Within r2SCAN, CaRhO6Br [P312] is found to have an elastic tensor component C13 of 58.33 GPa, an elastic tensor component C33 of 124.5 GPa, an elastic tensor component C44 of 49.67 GPa, a νH of 0.279, a polycrystalline longitudinal sound velocity of 6.341 km s⁻¹ and an aggregate shear-wave velocity VS of 3.511 km s⁻¹. NbAu [P4/mmm] was studied in HSE06, where its elastic tensor component C13 equals 155.2 GPa, its elastic tensor component C33 equals 296.4 GPa, its elastic tensor component C44 equals 122.8 GPa, its νH equals 0.321, its polycrystalline longitudinal sound velocity equals 4.648 km s⁻¹ and its aggregate shear-wave velocity VS equals 2.389 km s⁻¹. Within HISS, TaPd2Ni [I4/mmm] is found to have an elastic tensor component C13 of 183.3 GPa, an elastic tensor component C33 of 370.1 GPa, an elastic tensor component C44 of 123.4 GPa, a νH of 0.314, a polycrystalline longitudinal sound velocity of 5.343 km s⁻¹ and an aggregate shear-wave velocity VS of 2.782 km s⁻¹. V2Ir [I4/mmm] was studied in r2SCAN, where its elastic tensor component C13 equals 180.0 GPa, its elastic tensor component C33 equals 421.3 GPa, its elastic tensor component C44 equals 103.3 GPa, its νH equals 0.334, its polycrystalline longitudinal sound velocity equals 5.681 km s⁻¹ and its aggregate shear-wave velocity VS equals 2.837 km s⁻¹. Ta2Si [I4/mmm] was studied in r2SCAN, where its elastic tensor component C13 equals 123.5 GPa, its elastic tensor component C33 equals 434.9 GPa, its elastic tensor component C44 equals 84.21 GPa, its νH equals 0.290, its polycrystalline longitudinal sound velocity equals 5.079 km s⁻¹ and its aggregate shear-wave velocity VS equals 2.760 km s⁻¹. TaW4Co4 [I4/mmm] (lattice parameters set to TaW4Mo4 values) was studied in PBEsol, where its elastic tensor component C13 equals 89.94 GPa, its elastic tensor component C33 equals 211.5 GPa, its elastic tensor component C44 equals 62.53 GPa, its largest single-site spin moment (m_max) equals 1.410 μ_B, its νH equals 0.320 and its polycrystalline longitudinal sound velocity equals 3.714 km s⁻¹. Fe2RhCo2NiGa2 [P-4m2] was studied in r2SCAN, where its elastic tensor component C13 equals 158.6 GPa, its elastic tensor component C33 equals 256.2 GPa, its elastic tensor component C44 equals 135.6 GPa, its largest single-site spin moment (m_max) equals 3.214 μ_B, its νH equals 0.297 and its polycrystalline longitudinal sound velocity equals 5.871 km s⁻¹. GaAl4P2As3 [I-4m2] was studied in PBEsol, where its elastic tensor component C13 equals 57.73 GPa, its elastic tensor component C33 equals 116.4 GPa, its elastic tensor component C44 equals 54.81 GPa, its νH equals 0.266, its Vickers hardness predicted by an empirical model equals 6.463 GPa and its polycrystalline longitudinal sound velocity equals 6.170 km s⁻¹.